We ran PBE0-D3(BJ) on the gas-phase reaction In(SiCl3)Cl2 → InCl2 + SiCl3 and found that its length of the In-Si bond to the dissociating ligand before dissociation is 2.562 angstrom, its total Mayer-Wiberg bond order to the leaving ligand is 0.80, its relaxed force constant of the cleaved bond, before cleavage is 127 N/m, its Bader charge of the leaving ligand in the reactant is -0.08 e and its vertical electronic dissociation energy (unrelaxed fragments) is 240 kJ/mol.